Calculated properties

Q: What does SOGGA give for MgCrO2 (P4/mmm) (remark: not the ground state)?
A: The volume per atom is 9.6 A^3/atom.

Task: estimate the DFT (r2SCAN) result for Cs2NaLiZn2O4 (Cm, no. 8) (remark: doubtful).
Answer: mh* (harmonic average over directions) 1.543 m₀

Q: What does hybrid DFT (HSE06) give for ScZrSnN (P-3m1) (on the lattice of ScTiSnN)?
A: The electronic density of states near the Fermi level (within about 0.2 eV) is 0.248 states/eV per atom.

Q: What does DFT (PBEsol) give for TiWGe (P4/nmm, no. 129)?
A: The electronic density of states near the Fermi level (within about 0.2 eV) is 0.720 states/eV per atom.

Task: estimate the DFT (PBEsol) result for Fe3CoSn8 (P422, no. 89) (remark: doubtful).
Answer: minimum optical phonon frequency ω_min at the Γ point (imaginary modes negative) 74.35 1/cm

Q: What does DFT (PBEsol) give for SrH4O2Cl2 (C2/m, no. 12)?
A: The nearest-neighbor distance averaged over all atoms is 1.408 Å, the cell parameter along the c axis is 4.358 Å and the average bond length from Cl to its 2 closest atoms is 2.129 Å.

Q: What does DFT (PBEsol) give for Cs2CdSe2 (Ibam, no. 72)?
A: The formation energy is -1.02 eV/atom.

Q: What does hybrid DFT (HSE06) give for Sr3SSe2 (P-3m1, no. 164)?
A: The a-axis lattice constant is 4.377 Å, the cell parameter along the c axis is 10.73 Å, the calculated density is 4.224 g cm⁻³, the nearest-neighbor distance averaged over all atoms is 3.085 Å, the shortest bond length from S to its first coordination sphere is 3.051 Å and the d_max from S to its first coordination shell is 3.051 Å.